formula & space group & case & method & remark & result \\
\hline
TaWO4 & Cmmm & - & DFT (PBE) & - & volume 11.6 Å³/atom \\
chalcopyrite MgSnAs2 & I-42d & Sb substituting for Mg, 1 in 8 & r2SCAN meta-GGA & doubtful & net spin moment of the cell 0.250 μB; largest spin moment on one atom 0.033 μB \\
orthorhombic MoW$_3$Si$_8$ & Pmmm, orthorhombic & - & DFT-LDA & - & density of states within about 0.4 eV of the Fermi level 0.139 states/eV per atom \\
rhombohedral In$_2$Zn$_2$MgO$_6$ & R3m, rhombohedral & - & SevenNet-l3i5 (machine-learned potential) & - & elastic constant C44 43.73 GPa; Poisson's ratio (Hill average) 0.345 \\